First-principles data

r²SCAN gives Zr5Se8 (space group Cm, no. 8) a heat of formation of -1.51 eV atom⁻¹.
HSE06 gives CoTeO4 (space group P21/c) a heat of formation of -1.16 eV atom⁻¹.
r²SCAN gives SnCu2Th2 (space group P4/mbm, no. 127) a heat of formation of -0.38 eV atom⁻¹.
In the lab, LaF3 (P-3c1) shows a formation enthalpy of -421 kcal/mol (298 K). r²SCAN gives lanthanum fluoride (LaF3) (space group P-3c1, no. 165) (spin-unpolarized) a heat of formation of -4.51 eV atom⁻¹.
r²SCAN+U predicts that MnBO3 (space group C2/c) has a heat of formation of -2.35 eV atom⁻¹.
r²SCAN+rVV10 gives Zn4Se3S (space group I-42m, no. 121) a heat of formation of -0.86 eV atom⁻¹.
r²SCAN gives Hf2TcRu (space group Fm-3m) a heat of formation of -0.70 eV atom⁻¹.
r²SCAN predicts that AuSc3N (space group Pm-3m, no. 221) has a heat of formation of -1.29 eV atom⁻¹.
HSEsol predicts that SnCd8Mg7Se8S8 (space group Cm, no. 8) has a heat of formation of -1.03 eV atom⁻¹.
r²SCAN predicts that PbSrGeO5 (space group C2/c, no. 15) has a heat of formation of -1.95 eV atom⁻¹.
In experiments on CaTiO3 (Pnma), the formation enthalpy is -1660.6 kJ/mol (298 K). HSEsol predicts that orthorhombic calcium titanate (space group Pnma, no. 62) has a heat of formation of -3.38 eV atom⁻¹.
In experiments on AlPO4 (berlinite, P3121), the formation enthalpy is -1733.4 kJ/mol, or -2.9942 eV/atom (298.15 K). r²SCAN predicts that aluminum phosphate (AlPO4) (space group I-4, no. 82) has a heat of formation of -2.85 eV atom⁻¹.
r²SCAN gives AgPd2Mg (space group Fm-3m, no. 225) a heat of formation of -0.43 eV atom⁻¹.
r²SCAN gives RhSn (space group P213) a heat of formation of -0.46 eV atom⁻¹.
r²SCAN gives W7TaRh16O48 (space group Fmmm, no. 69) a heat of formation of -1.57 eV atom⁻¹.
r²SCAN predicts that CuPd2La (space group I4/mmm, no. 139) has a heat of formation of -0.48 eV atom⁻¹.